First-principles data

r2SCAN+rVV10 gives tetragonal HfO2:Ce (P42/nmc, Ce at 6.25% of cations) (0% biaxial strain relative to the polar phase's (111) plane, lowest-energy orientation for this phase, one Hf30Ce2O64 SQS cell) (remark: not checked against measurements) a one third of the trace of the optical dielectric tensor of 4.91. r2SCAN+rVV10 predicts that HfO2:Be (Pca2₁, 3.12% cation-site substitution, 1.56% of O sites vacant for charge balance) (fully relaxed at zero stress, one Hf31BeO63 special quasirandom structure, uniform switching path that exchanges the polar and spacer layers) (remark: another path to the same state is lower) has a volume per cation site at the transition state of 35.35 Å3 and a computed E_gap (at the transition state) of 4.60 eV. LAK on r2SCAN geometries predicts that a Zn atom (bonded to 4 O at 1.95 to 2.06 Å) in amorphous oxide with a metal composition of In:Ga:Zn = 2:1:1 (undefected host, quenched structure no. 3) (remark: such values missed their lab check; a learned potential made the glass) has a ⁶⁷Zn quadrupole coupling constant (C_Q) of -19.9 MHz. PBEsol (partly with r2SCAN force constants) + T-matrix and Boltzmann transport gives Si-site Zr (ZrSi) in 4H-SiC [P63mc, hexagonal] (4H structure, quasi-cubic Si site, q = 0, isotropic average) (remark: the same calculation in r2SCAN missed its lab check; from a small supercell, whose images affect the defect strongly) a defect density threshold for 10% suppression of κph at T = 300 K of 1e+18 cm^-3 and a defect density threshold for 50% suppression of κph at T = 300 K of 3.9e+19 cm^-3. rev-vdW-DF2//r2SCAN+rVV10 gives the etch reaction LiF(s) + HBr(g) → LiBr(g) + HF(g) of bulk LiF crystal [Fm-3m] (remark: only r2SCAN+rVV10 has a lab check's verdict) a net reaction energy per atom removed of 2.35 eV. r2SCAN with HSE06 band edges gives interstitial O in zinc-blende ZnSe [F-43m] (in the growth that favours it most, with chemical potentials relative to the elements of -1.58 eV for O) (remark: a lower state may be missing; not checked against measurements) a defect formation energy at the valence band maximum (q = 0) of 1.86 eV, a defect formation energy at the valence band maximum (q = -2) of 4.98 eV and a defect formation energy at mid-gap of 1.86 eV. B2GP-PLYP-D3(BJ)//ωB97X-D3(BJ) predicts that the gas-phase dissociative electron attachment e⁻ + MoO2Cl2(AsH3) → MoO2Cl(AsH3)⁻ + Cl (remark: not checked against measurements; a ground state's spin is unsure) has a thermochemical threshold Eth(0 K) of 1.89 eV. RPBE predicts that diffusion of Se along the fcc Ag Σ5 (210)[001] symmetric tilt GB (remark: the same calculation in r2SCAN missed its lab check) has a substitutional selenium energy relative to the most stable selenium state there of 0.00 eV and a ΔE_int for Se (interstitial or interstitialcy, relative to the most stable Se state there) of 0.27 eV. DFT-r2SCAN gives Ti substituting for Co at the coincidence interface of Si-terminated CoSi2(111) with Ta-terminated WC-type TaN(0001) (Γ = 1/0.86 atoms/nm², 7:12 interface supercell, twisted by 10.9°, TaN lattice strained -2.2% and -2.2%) (remark: not checked against measurements; an idealized interface, with no sites tried inside the TaN; the conductor would break within itself first) an E_seg^FS, substitutional solute from bulk CoSi2 to the CoSi2 fracture surface (negative = bound) of -0.47 eV. DD-PBE0 on HSE06 geometries gives Si-site P neighboring a missing Si atom (PSi–VSi) in zinc blende SiGe (an ordered alloy, charge 0, spin 1/2, about C1 symmetry, nucleus: Ge with 3 Si at 2.40 to 2.41 Å, with the most spin) (remark: the ground state is unsure) a local spin population from Voronoi analysis of 0.343 electrons. DD-RSH-CAM predicts that interstitial Mn (Mn_i) in wurtzite AlN (remark: a lower state may be missing; a charge may not be stable; this method missed its lab check) has a highest thermodynamically stable charge state of 4 e and a q_min (lowest stable charge state) of -2 e. r2SCAN on HSE06 geometries gives Zn-site Sn neighboring a missing Zn atom (SnZn–VZn) in wurtzite ZnO [P63mc, hexagonal] (charge +1, spin 1/2, about C1 symmetry, nucleus: Zn with 4 O at 1.94 to 2.00 Å, 2.0 Å from the atom with the most spin) (remark: the isotropic part lacks core polarization) a ⁶⁷Zn isotropic hyperfine interaction A_iso of -20.4 MHz and a ⁶⁷Zn dipolar hyperfine coupling T (A∥ = a_iso + 2T) of -2.44 MHz. r2SCAN+rVV10 predicts that a gain peak (mostly the O-H stretch of OH bonded to two Al; the lower in wavenumber of 2 such) in the infrared difference spectrum (after less before, reacting groups only, field normal to the surface, 20 cm-1 line width) of the step O-H* + O-HfCl3* → (O)2HfCl2* + HCl (earlier: HfCl4 binds at O-H and loses Cl as HCl) on hydroxylated (0001) surface of α-Al2O3 at a bridging OH coverage of 15.3 nm⁻² (1.4 nm² surface cell) (remark: not checked against measurements; the product may have lower forms) has a ΔIIR gained per cell (equal-height single line) of 11 km/mol. rev-vdW-DF2 gives Ir(C2H4)Cp adsorbed on Ir(211) a shortest bond from adsorbate Ir to surface Ir of 2.65 angstrom, a shortest C-Ir distance (adsorbate C, surface Ir) of 2.19 angstrom, a d_max(Ir-C) within the adsorbate of 2.19 angstrom and a largest C-C bond length inside the adsorbate of 1.49 angstrom. r2SCAN on r2SCAN+rVV10 geometries gives a surface Ga atom (bonded to 3 O, and to Cl of the adsorbate; 1.9 Å below the adsorbate-free surface's top heavy atom) beside reacted BCl3 (split into BCl2 (on O and Zn) and Cl (on Ga)) on clean amorphous InGaZnO4 surface (surface coverage 0.86 nm⁻²) (remark: one small patch, and a learned potential made the glass; other products may be lower) an atoms-in-molecules (AIM) charge on Ga in the ground state of 1.79 e and a QTAIM charge of Ga in the presence of the core hole, including the hole's charge of 2.16 e. r2SCAN-D4//ωB97X-D3(BJ) gives gaseous RuO2F2 (name: difluorodioxoruthenium) a singlet–triplet electronic energy gap (ET − ES) of 0.05 eV. r2SCAN+rVV10 gives 1.5 HF/nm² adsorbed on hydroxylated monoclinic ZrO2(-111) with an initial bridging-OH coverage of 4.5 nm⁻² (1.33 nm² supercell) (remark: a rebuilt layer, which a real surface needn't reach) a highest occupied state of the slab relative to the vacuum level of -6.59 eV and a conduction band minimum of the slab relative to vacuum of -2.21 eV. rev-vdW-DF2//r2SCAN+rVV10 predicts that the reaction HfCl4 → HfCl3* + Cl* at a full inhibitor layer of butanethiol (bound by BuSH → C4H9S* + H*; 0.7 per nm²) on dried amorphous SiO2 surface exposing strained Si sites (free OH density 1.4 nm⁻²) (surface cell area 1.45 nm²) (remark: not checked against measurements; from a constrained structure, not a true saddle; one patch of a glass that a learned potential made; the slab has a lower form) has a transition-state energy relative to the separated reactants of -0.76 eV, a ΔE‡ (from the adsorbed state) of 0.04 eV and a transition-state energy difference between the inhibited and uninhibited surfaces (inhibited − uninhibited, each at its best site) of -0.16 eV. r2SCAN ΔSCF on r2SCAN+rVV10 geometries gives a Ru atom (bonded to 6 C, and to 3 Ru of the surface) of intact adsorbed (2,4-dimethylpentadienyl)(ethylcyclopentadienyl)ruthenium on bare Ru(0001) (coverage 0.99 per nm²) (remark: not checked against measurements; partly dissociated, with a bond stretched by over 18%; less sure for a transition metal in a compound) a core-level Ru 3d5/2 binding-energy shift (relative to Ru bonded to 10 C in gaseous Ru(EtCp)(dmpd), after adding the adsorbate-free surface's work function) of -0.79 eV, an initial-state part of the Ru 3d5/2 shift (relative to Ru bonded to 10 C in gaseous Ru(EtCp)(dmpd), after adding the adsorbate-free surface's work function) of 1.86 eV and a final-state (screening) part of the Ru 3d5/2 shift (relative to Ru bonded to 10 C in gaseous Ru(EtCp)(dmpd), after adding the adsorbate-free surface's work function) of -2.65 eV. r2SCAN+rVV10//rev-vdW-DF2 gives MoO(OH)Cl2* decomposition to MoO2Cl2* + H* over Mo/N-terminated β-Mo2N(001) (remark: the same calculation in rev-vdW-DF2 missed its lab check) a reaction barrier measured from the adsorbed reactant of 1.07 eV. r2SCAN+rVV10 on rev-vdW-DF2 geometries gives an ordered monolayer of the phosphonic acid C11H25O3P (R-PO(OH)2 → RPO3H* + ½ H2, R = undecyl) on bare Cu(100) (remark: not checked against measurements; a small difference, which magnifies errors; at one density or more, a proton has passed between the heads, so the equation gives their average form) a differential reaction energy per molecule from 4.51 to 5.26 molecules/nm² (negative = favorable) of -2.5 eV. r2SCAN+SOC + Boltzmann transport with a constant mean free path gives orthorhombic TaSn2 [Fddd, orthorhombic] (relaxed using the r2SCAN functional, a the shortest axis and c the longest) (remark: the same calculation in r2SCAN missed its lab check) an ordinary low-field Hall coefficient RH for B ∥ a at 295 K (negative for electrons) of -3.17 ×10⁻¹⁰ m³/C, a low-field Hall coefficient R0 for H ∥ b at T = 295 K of -0.411 ×10⁻¹⁰ m³/C, a low-field ordinary Hall coeff. (295 K, B ∥ c, n-type negative) of -0.825 ×10⁻¹⁰ m³/C and a directionally averaged low-field Hall coefficient R0 at T = 295 K of -1.47 ×10⁻¹⁰ m³/C. DFT-r2SCAN predicts that an unsupported 1.3-nm-thick nanosheet with (0001) faces, made of hexagonal TaN [P-6m2, hexagonal] (9 atomic planes thick, tantalum outermost on each side) (remark: magnetic here, unlike the bulk, perhaps spuriously) has a relaxed d_1,2 (top layer = 1) of 1.470 angstrom, a relaxed d_2,3 (top layer = 1) of 1.417 angstrom and a relaxed d_3,4 (top layer = 1) of 1.450 angstrom. r2SCAN+rVV10 predicts that 6.25 cat.% La + 6.25 cat.% Ga co-doped tetragonal Hf0.5Zr0.5O2 (P42/nmc) with compensating O vacancies on 3.12% of O sites (0 GPa, Hf14Zr14La2Ga2O62 quasirandom supercell, single configuration) has a Bader charge of La (average) of 2.16 e, a Bader charge of Hf (average) of 2.73 e, a Bader charge of Zr (average) of 2.68 e, a Bader charge of Ga (average) of 1.99 e and a Bader charge of O (average) of -1.36 e. DFT-HSE06 predicts that an extra carbon atom in an interstitial position near the SiO2/SiC(11-20) boundary (4H polytype) (0.9 Å deep in a-SiO2 from interface 1, coordination 1 C + 2 Si (q = +2), 1 C + 2 Si (q = -2)) (remark: one site in one model; the defect moves or rebonds away from this site) has a net spin moment, q = -1 of 1 μ_B, a d(C–C), shortest bond of the C atom, q = -1 of 1.544 angstrom, an IAO charge of the C atom, charge state -1 of -0.59 e and a highest Hirshfeld atomic spin density, on C, q = -1 of 0.58 μ_B. B2GP-PLYP-D3(BJ)//ωB97X-D3(BJ) predicts that the gas-phase EI fragmentation of (ZnBr2)2 giving [ZnBr2]⁺ + ZnBr2 + 2e⁻ (remark: not checked against measurements) has a thermochemical threshold Eth(0 K) of 11.69 eV. transition-state theory on HSE06-D3(BJ)//r2SCAN+rVV10 predicts that the reaction [CH3O3S]* + MoCl5 → Cl* + [CH3O3S]MoCl4 at a full inhibitor layer of methanesulfonic acid (bound by MeSO3H + NH2* → CH3SO3* + NH3; 3.4 per nm²) on amorphous Si3N4, surface groups: 4.3 NH2/nm² + 4.3 NH/nm² (1.16 nm² surface unit cell, gas-phase pressure of 10 Pa) (remark: not checked against measurements; its edge-sharing tetrahedra may be unusually reactive; one patch of a glass that a learned potential made; the slab has a lower form; with estimated vibrations) has a log10 of the rate constant from the adsorbed state in s⁻¹ at 400 °C of -4.6. DFT-HSE06 predicts that a Nb substitutional (NbGe) in diamond-cubic Ge (net spin moment: 1 μB for charge 0, 2 μB for charge -1) (remark: such values missed their lab check) has a PL FWHM (0 K, electron capture, initial charge 0) of 0.05 eV and a PL band width W(0 K) for hole capture by the -1 state of 0.05 eV. DFT-HSE06 predicts that Te on Si's site next to a vacancy of Si in diamond cubic Si [Fd-3m] (charge +1, spin 1/2, about Cs symmetry, nucleus: Si with 3 Si at 2.34 Å, with the most spin) has a local spin population from Voronoi analysis of 0.535 electrons, a l = 0 projected spin population in the atom's PAW sphere of 0.035 electrons, a p-orbital spin population in the atom's PAW sphere of 0.178 electrons and a d-projected spin magnetization within the atom's PAW sphere of -0.001 electrons. ωB97M-V//ωB97X-D3(BJ) gives gaseous PtH⁺ (cation of: platinum monohydride) (remark: spin-contaminated; the ion may have a lower form) a multiplicity of the electronic ground state of 1. scalar-relativistic MP2 gives an isolated Ru⁰–Pb⁰ atom pair (lowest-lying state found, measured from the free-atom dissociation limit) (remark: not checked against measurements) an energy relative to the separated atoms at R = 0.5 Å of 4072.4 eV, an energy relative to the separated atoms at R = 0.6 Å of 2260.7 eV, an energy relative to the separated atoms at R = 0.7 Å of 1309.5 eV, an energy relative to the separated atoms at R = 0.8 Å of 773.1 eV, an energy relative to the separated atoms at R = 0.9 Å of 472.3 eV and an energy relative to the separated atoms at R = 1 Å of 299.4 eV. DD-PBE0 on r2SCAN+rVV10 geometries predicts that a (110) superlattice of rutile TiO2 and HfO2 (3 and 1 cation planes in turn, stress-free, space group Pm) (remark: not checked against measurements; the rutile cell can't hold a distortion that may lower it) has a computed E_gap of 3.54 eV.